DFT results

formula, system, theory, remark, result
clean (0001) surface of ruthenium, "reaction C6H6 → C6H5* + H* (by C-H scission), 1.01 nm² surface unit cell", optB88-vdW//r2SCAN+rVV10, not checked against measurements, "reaction energy to the adsorbed products, relative to the separated reactants -1.72 eV"
reaction CH2C(C)CH2* + O* → CH2C(C)CH* + OH* on the Mo(111) surface, -, r2SCAN+rVV10//rev-vdW-DF2, not checked against measurements, ΔE_rxn (species adsorbed separately) 0.12 eV
a-SiO2 slab with 4.1 surface OH per nm², "reaction OH* + aniline → NHPh* + H2O, 1.45 nm² surface unit cell", r2SCAN+rVV10, not checked against measurements; one patch of a glass that a learned potential made; the gaseous product is hardly bound there; the slab has a lower form, "reaction energy to the adsorbed products, relative to the separated reactants 0.46 eV"